Computed values

Compound; Case; Method; Remark; Energy to segregate from a substitutional site in bulk Al3Sc to the Ru fracture surface (negative if bound) [eV]
Cu replacing Sc at the coincidence interface between Al3Sc(111) and Ru(0001); A = 0.87 nm² per solute, coincidence lattice of 3:13 surface meshes, azimuthal rotation 16.1°, Ru strained by 2.7% and 2.7%; r²SCAN; "not checked against measurements; an idealized interface, with no sites tried inside the Ru; the conductor would break within itself first"; 0.42